Computed values

According to r2SCAN, HfNi2ZnSb2 (R3m) has a total magnetic moment per atom of 0.00 μB/atom. According to r²SCAN+rVV10, PbThF6 (I41/amd) has a total magnetic moment per atom of 0.00 μB/atom. According to r²SCAN+rVV10, KCuZrSe3 (Cmcm) has a total magnetic moment per atom of 0.00 μB/atom. At the HSE06 level, LiF (Pm-3n) shows a total magnetic moment per atom of 0.00 μB/atom.